DFT-PBEsol predicts that $\mathrm{Mo_{Mn}}$ (next to 4 Co and 4 Mn) in inverse Heusler Mn$_2$CoGe (space group F-43m) (on 1 of 16 sublattice sites) (remark: doubtful) has an a-axis lattice constant of 5.670 Å, an average nearest-neighbor distance at the 8-coordinate dopant site of 2.490 Å and a ΔV$_{atom}$/V$_{atom}$ of 1.190 %.